Calculated properties

ωB97M-V//r²SCAN+rVV10 gives N2O adsorbed on α-cristobalite SiO2(101) with 2.4 OSiMe3 and 2.4 OH per nm² (coverage 0.61 per nm², intact) (remark: not checked against measurements; one of several forms of this termination; at best metastable, as a reacted form is lower in r2SCAN+rVV10) an E<sub>ad</sub> (negative values indicate attraction to the surface) of -0.38 eV.